First-principles data

r²SCAN run on SrLaGaZrO6 (Pc) finished: V/N = 12.8 Å³ per atom
r²SCAN run on Lu5CdSc5SiO18 (Pc), (001) surface (remark: may be polar) finished: surface energy σ = 1.06 J m⁻²